When hexagonal Sc2Ga (space group P63/mmc) is calculated with r²SCAN, the site moments (Ga) is -0.06 μB.

When orthorhombic KCe2S4 (space group Pnma) is calculated with r2SCAN+rVV10, the volume is 26.7 Å³/atom.

We ran r²SCAN on hexagonal HfNiGa (space group P-62c) and found that its interband ε2 (3 eV) is 18 and its interband ε2 (5 eV) is 10.

When tetragonal Sc2Pd2Bi (space group P4/mbm) is calculated with r²SCAN, the volume is 19.8 Å³/atom.

When rhombohedral Mg2Pd3Sb2 (space group R3m) is calculated with r²SCAN, the interband ε2 (3 eV) is 11 and the interband ε2 (5 eV) is 6.8.

We ran r2SCAN+U shifted to the HSE06 gap on trigonal RbBaVF6 (space group P3m1) and found that its refractive index at long wavelengths is 1.55, its electronic permittivity is 2.40, its refractive index at 589 nm is 1.56, its birefringence at long wavelengths is 0.022, its birefringence at 589 nm is 0.023 and its Abbe number is 81.

When orthorhombic PdF4 (palladium(IV) fluoride) (space group Cmce) is calculated with r2SCAN+rVV10, the mean Bader basin volume (Pd) is 10.4 Å³ and the mean Bader basin volume (F) is 11.9 Å³.

When orthorhombic YZr2Cu (space group Immm) is calculated with r²SCAN, the colour CIELAB (L*) is 79, the colour CIELAB (a*) is -1, the colour CIELAB (b*) is 0.00 and the colour CIELAB (C*) is 1.